First-principles data

According to HSE, HgCdSSe (#31) has a theoretical Eg of 0.89 eV.

At the SevenNet-0 (machine-learned potential) level, Sr3Ti2O6 (I4/mmm) shows an E_form of -2.92 eV/atom.

According to r²SCAN, the (0001) surface of hexagonal SnNi3 (4.2 Å film) has an electronic density of states near the Fermi level (within about 0.2 eV) of 1.560 states/eV per atom.

At the GGA-PBEsol level, Zr3Pb2BaO9 (#5) (remark: doubtful) shows a hole effective mass mh* harmonically averaged over directions of 2.178 m₀.

At the HSE level, the (100) surface of AuNb4 (#12) (13.4 Å film) shows an electronic density of states near the Fermi level (within about 0.2 eV) of 0.891 states/eV per atom.

At the r²SCAN level, AgCuUSr2S5 (#8) (remark: doubtful: it includes the strain energy of another functional's geometry) shows an excess enthalpy over a mechanical mixture of C2/m Sr2UCu2S5 and C2/m Sr2UAg2S5 of 7.258 meV per atom.

According to GGA-PBEsol, Ir3Si (#140) has a cell volume per atom of 13.6 Å³ per atom.

At the GGA-PBEsol level, Ti2CaN3 (#71) shows an E_form of -1.67 eV/atom.

According to HSE, a neutral Hf vacancy in Sr2HfAlO6 (Fm-3m) (40-atom cell) (remark: doubtful: a missing or small moment may come from starting with too little spin, or none) has an electronic density of states near the Fermi level (within about 0.4 eV) of 0.577 states/eV per atom.

At the MACE-MPA-0 (machine-learned potential) level, the (110) surface of Al5NiCoRu3 (#99) (6.3 Å film) shows a γ_surf of 2.07 J/m^2.

According to GGA-PBEsol, a slab model of the (001) surface of NbGe (about 10 Å thick, with Ta for the outermost Nb) has an electronic density of states near the Fermi level (within about 0.2 eV) of 0.478 states/eV per atom.

According to r²SCAN, Hf2As (P31m) has an electronic density of states near the Fermi level (within about 0.4 eV) of 0.689 states/eV per atom.

At the AM05 level, the neutral V_Pd defect in PdCsTe (#12) (36-atom cell) shows an electronic density of states near the Fermi level (within about 0.4 eV) of 0.514 states/eV per atom.

According to GGA-PBEsol, Ni2CoTiSi2 (#11) has an electronic density of states near the Fermi level (within about 0.4 eV) of 0.669 states/eV per atom.

According to r²SCAN, the (110) surface of Zn2Fe (#139) (9.1 Å film) has an electronic density of states near the Fermi level (within about 0.2 eV) of 0.494 states/eV per atom and a largest local spin magnetic moment μ_spin of 2.937 Bohr magnetons.

At the HSE level, the (100) surface of Al2BP2As (#119) (7.3 Å film) (remark: doubtful: it includes the strain energy of another functional's geometry) shows a γ_surf of 0.82 J/m^2.

According to GGA-PBEsol, the (11-20) surface of AlYCO (#186) (5.1 Å film) has a CBM depth below vacuum of 2.90 eV.

At the rev-vdW-DF2 level, the Se_Br defect in PdBr2 (#136) (6.25% Se) shows an electronic density of states near the Fermi level (within about 0.4 eV) of 0.533 states/eV per atom.

According to r²SCAN, InTi3 (#123) has a unit-cell parameter a of 3.283 Å, a lattice parameter c of 6.729 Å, a D_calc of 5.916 g/cm^3, a mean NN distance of 2.834 Å and an average distance from Ti to its 8 nearest neighbors of 2.845 Å.

At the r²SCAN level, Pd3Zr3GeSi2 (#44) shows a cell volume per atom of 18.9 Å³ per atom.

According to DFT-LDA, the N_P defect (next to 4 Ga) in AlGa5P4Sb2 (#25) (1 in 8) has a theoretical ε(lowest unoccupied) − ε(highest occupied) of 0.000 eV.

At the evGW0@r2SCAN level, the (111) surface of PtK2 (#225) (8.6 Å film) shows a theoretical Eg of 3.02 eV.

According to r2SCAN+rVV10, the Re_Mn defect in MnCoLa2O6 (#148) (1 in 4) (remark: doubtful) has an electronic density of states near the Fermi level (within about 0.4 eV) of 0.145 states/eV per atom, a spin polarisation of the electronic states near the Fermi level of -57.02 %, a M_tot per cell of 17.29 Bohr magnetons and a largest local spin magnetic moment μ_spin of 2.924 Bohr magnetons.

At the r²SCAN level, the (10-10) surface of Al3ZnSc3Ge2 (#189) (5.9 Å film) shows a γ_surf of 1.22 J/m^2.